When an In atom (bonded to 5 O; 3.43 Å from the defect) at an O vacancy (charge 0; the missing O was bonded to 2 Ga and 1 Zn; nearest metals Ga at 1.3 Å, Zn at 1.9 Å, Ga at 2.5 Å, Ga at 3.1 Å and Zn at 3.4 Å) in amorphous form of InGaZnO4 is calculated with r²SCAN (remark: such values missed their lab check, which had only other elements; a learned potential made the glass), the nuclear quadrupole interaction constant C_Q(¹¹⁵In) is 155 MHz and the asymmetry parameter of the nuclear quadrupole interaction is 0.45.